When the (100) surface of Sc3Al2N5 (scandium aluminum nitride) (space group C2/m) (d_slab = 13.2 Å) is calculated with SevenNet-0+D3(BJ) (machine-learned potential), the surface formation energy is 3.03 J/m².
When the (11-20) surface of HfTaN2 (hafnium tantalum nitride) (space group P-6m2) (d_slab = 4.5 Å) is calculated with r²SCAN, the surface formation energy is 2.53 J/m².
We ran LDA on the titanium orthosilicate (100) surface (space group Cmmm) (d_slab = 6.2 Å) and found that its surface formation energy is 0.86 J/m².
When the (11-20) surface of wurtzite InN (space group P63mc) (5.3 Å film) is calculated with rSCAN (remark: doubtful: it includes the strain energy of another functional's geometry), the surface formation energy is 1.58 J/m².
When the γ-aluminium hydride (010) surface (d_slab = 7.3 Å) is calculated with GGA-PBE (remark: doubtful: it includes the strain energy of another functional's geometry), the surface formation energy is 0.25 J/m².
When the strontium iron arsenide (101) surface (space group I4/mmm) (d_slab = 7.4 Å) is calculated with PET-OMat-S (machine-learned potential), the surface formation energy is 0.88 J/m².
When the Al2PAs (11-20) surface (space group R3m) (d_slab = 9.9 Å) is calculated with GGA-PBEsol, the surface formation energy is 0.88 J/m².
When the (11-20) surface of InAl2N3 (indium aluminum nitride) (space group P3m1) (d_slab = 9.8 Å) is calculated with optB86b-vdW (remark: doubtful: it includes the strain energy of another functional's geometry), the surface formation energy is 1.79 J/m².
We ran WC on the SnSiO4 (010) surface (space group Cmmm) (d_slab = 6.4 Å) and found that its surface formation energy is 1.09 J/m².
When the cesium hexachlorohafnate (110) surface (space group Fm-3m) (d_slab = 10.9 Å) is calculated with MACE-MPA-0 (machine-learned potential), the surface formation energy is 0.09 J/m².
When the (010) surface of W-Mo compound WMo (space group Cmmm) (d_slab = 8.9 Å) is calculated with GGA-PBEsol, the surface formation energy is 3.31 J/m².
We ran GGA-PBEsol on the (100) surface of TaWN2 (tantalum tungsten nitride) (space group Pmn21) (d_slab = 7.6 Å) and found that its surface formation energy is 1.66 J/m².
We ran GGA-PBE on the hcp zirconium (10-10) surface (d_slab = 13.8 Å) (remark: doubtful: it includes the strain energy of another functional's geometry) and found that its surface formation energy is 1.65 J/m². In the lab, Zr (α (hcp), P63/mmc) shows a mean surface energy of 1.9 J/m².
When the orthorhombic zinc germanium dinitride (100) surface (space group Pna21) (d_slab = 13.6 Å) is calculated with GGA-PBE (remark: doubtful: it includes the strain energy of another functional's geometry), the surface formation energy is 1.60 J/m².
We ran PET-OMat-S (machine-learned potential) on the (110) surface of TiMoN (titanium molybdenum nitride) (space group Imma) (d_slab = 4.5 Å) and found that its surface formation energy is 2.50 J/m².
We ran PET-OMAD-S (machine-learned potential) on the copper diphosphide (001) surface (space group P21/c) (d_slab = 13.7 Å) and found that its surface formation energy is 1.33 J/m².
When the (0001) surface of 4H-Ag (space group P63/mmc) (16.3 Å film) is calculated with MACE-MPA-0 (machine-learned potential), the surface formation energy is 0.70 J/m². Experimentally, Ag (Fm-3m) has a mean surface energy of 1.14 J/m² (crystal-vapor).
We ran GGA-PBE on the (110) surface of Ti-Mg compound TiMg (space group Pm-3m) (d_slab = 9.4 Å) (remark: doubtful: it includes the strain energy of another functional's geometry) and found that its surface formation energy is 1.11 J/m².
We ran GGA-PBE on the (001) surface of HfWO4 (hafnium tungsten oxide) (space group P21) (d_slab = 5.2 Å) and found that its surface formation energy is 1.98 J/m².
We ran SCAN on the m-hafnium dioxide (010) surface (d_slab = 7.8 Å) (remark: doubtful: it includes the strain energy of another functional's geometry) and found that its surface formation energy is 2.85 J/m².
When the β-gallium(III) nitride (110) surface (d_slab = 9.7 Å) is calculated with GGA-PBE, the surface formation energy is 1.70 J/m².
When the lithium metaborate (110) surface (space group I-42d) (d_slab = 7.4 Å) is calculated with PBEsol+D3 (remark: doubtful: it includes the strain energy of another functional's geometry), the surface formation energy is 1.36 J/m².
We ran GGA-PBEsol on the (110) surface of Ba2CaMoO6 (barium calcium molybdenum oxide) (space group Fm-3m) (d_slab = 11.8 Å) and found that its surface formation energy is 0.90 J/m².
We ran GGA-PBEsol on the (10-10) surface of Zn6As3BrCl2 (space group P31m) (18.5 Å film) and found that its surface formation energy is 0.11 J/m².
When the (100) surface of HfSnO4 (space group Cmmm) (3.4 Å film) is calculated with GGA-PBE, the surface formation energy is 1.49 J/m².
When the Sc2BC2 (110) surface (space group I4/mmm) (d_slab = 4.7 Å) is calculated with LDA (remark: doubtful: it includes the strain energy of another functional's geometry), the surface formation energy is 1.53 J/m².
When the (10-10) surface of W-Ta compound W2Ta (space group P-3m1) (d_slab = 3.9 Å) is calculated with EAM (force field), the surface formation energy is 2.88 J/m².
When the (100) surface of orthorhombic NiGe (space group Pnma) (8.0 Å film) is calculated with PET-OMat-S (machine-learned potential), the surface formation energy is 1.63 J/m².
When the LaSbTe (100) surface (space group P4/nmm) (d_slab = 6.5 Å) is calculated with LDA (remark: doubtful: it includes the strain energy of another functional's geometry), the surface formation energy is 1.07 J/m².
When the rock-salt scandium monosulphide (110) surface (space group Fm-3m) (d_slab = 5.5 Å) is calculated with GGA-PBEsol, the surface formation energy is 1.13 J/m².
When the (100) surface of Ti-W compound TiW2 (space group Fmmm) (d_slab = 7.9 Å) is calculated with GGA-PBE, the surface formation energy is 3.03 J/m².
When the (010) surface of PtPd2Ni3Si3 (platinum palladium nickel silicide) (space group Amm2) (d_slab = 15.7 Å) is calculated with MACE-MPA-0 (machine-learned potential), the surface formation energy is 1.66 J/m².